Simulation summary

r2SCAN run on Y2Ag3In (Fmmm, #69) finished: zz component of the In electric-field-gradient tensor in its principal axis system = 19.9 ×10²¹ V/m², In-site field-gradient asymmetry parameter = 0.03, In quadrupolar coupling constant C_Q (absolute value) = 372 MHz, maximum indium nuclear quadrupole resonance (NQR) frequency = 61.9 MHz
r²SCAN+U run on SrZnNiF6 (P-31c, #163) finished: zz component of the F electric-field-gradient tensor in its principal axis system = -5.76 ×10²¹ V/m², F-site field-gradient asymmetry parameter = 0.39
r2SCAN run on AcMo2O7F (P2/c, #13) finished: zz component of the F electric-field-gradient tensor in its principal axis system = 1.04 ×10²¹ V/m², F-site field-gradient asymmetry parameter = 0.16
r2SCAN run on ZrSn3 (Cmcm, #63) finished: zz component of the Zr electric-field-gradient tensor in its principal axis system = -0.47 ×10²¹ V/m², Zr-site field-gradient asymmetry parameter = 0.51, Zr quadrupolar coupling constant C_Q (absolute value) = 1.98 MHz, maximum zirconium nuclear quadrupole resonance (NQR) frequency = 0.569 MHz
r²SCAN+rVV10 run on InSnSb (P63mc) finished: zz component of the Sb electric-field-gradient tensor in its principal axis system = 1.13 ×10²¹ V/m², Sb-site field-gradient asymmetry parameter = 0.00, Sb quadrupolar coupling constant C_Q (absolute value) = 14.9 MHz, maximum antimony nuclear quadrupole resonance (NQR) frequency = 4.47 MHz
r²SCAN+rVV10 run on Ba6BiSe2At3 (C2/m, #12) finished: zz component of the Bi electric-field-gradient tensor in its principal axis system = 6.98 ×10²¹ V/m², Bi-site field-gradient asymmetry parameter = 0.07, Bi quadrupolar coupling constant C_Q (absolute value) = 71.2 MHz, maximum bismuth nuclear quadrupole resonance (NQR) frequency = 11.9 MHz, zz component of the Se electric-field-gradient tensor in its principal axis system = 1.94 ×10²¹ V/m², Se-site field-gradient asymmetry parameter = 0.08
r2SCAN run on Cu4CdZnSn2S8 (P-42m, #111) finished: zz component of the Zn electric-field-gradient tensor in its principal axis system = 0.97 ×10²¹ V/m², Zn-site field-gradient asymmetry parameter = 0.00, Zn quadrupolar coupling constant C_Q (absolute value) = 2.86 MHz, maximum zinc nuclear quadrupole resonance (NQR) frequency = 0.859 MHz
r²SCAN+U run on AgFe2F8 (C2/m, #12) finished: zz component of the Ag electric-field-gradient tensor in its principal axis system = 17.1 ×10²¹ V/m², Ag-site field-gradient asymmetry parameter = 0.46, zz component of the Fe electric-field-gradient tensor in its principal axis system = -3.20 ×10²¹ V/m², Fe-site field-gradient asymmetry parameter = 0.32
r2SCAN run on Rb3Na(SeO3)2 (P-3m1, #164) finished: zz component of the O electric-field-gradient tensor in its principal axis system = 13.8 ×10²¹ V/m², O-site field-gradient asymmetry parameter = 0.09, O quadrupolar coupling constant C_Q (absolute value) = 8.56 MHz, maximum oxygen nuclear quadrupole resonance (NQR) frequency = 2.56 MHz
r²SCAN+rVV10 run on Ba2Sr2Bi2O (I4/mmm, #139) finished: zz component of the O electric-field-gradient tensor in its principal axis system = 2.43 ×10²¹ V/m², O-site field-gradient asymmetry parameter = 0.00, O quadrupolar coupling constant C_Q (absolute value) = 1.51 MHz, maximum oxygen nuclear quadrupole resonance (NQR) frequency = 0.452 MHz
r2SCAN run on LiSr2Pt2Al (Ibam, #72) finished: zz component of the Li electric-field-gradient tensor in its principal axis system = -0.07 ×10²¹ V/m², Li-site field-gradient asymmetry parameter = 0.80, Li quadrupolar coupling constant C_Q (absolute value) = 0.065 MHz, maximum lithium nuclear quadrupole resonance (NQR) frequency = 0.036 MHz, zz component of the Sr electric-field-gradient tensor in its principal axis system = 1.52 ×10²¹ V/m², Sr-site field-gradient asymmetry parameter = 0.35
r²SCAN+U run on CoMnB2O5 (P-1, #2) finished: zz component of the Co electric-field-gradient tensor in its principal axis system = 8.86 ×10²¹ V/m², Co-site field-gradient asymmetry parameter = 0.78, Co quadrupolar coupling constant C_Q (absolute value) = 90.0 MHz, maximum cobalt nuclear quadrupole resonance (NQR) frequency = 18.0 MHz, zz component of the Mn electric-field-gradient tensor in its principal axis system = 2.35 ×10²¹ V/m², Mn-site field-gradient asymmetry parameter = 0.29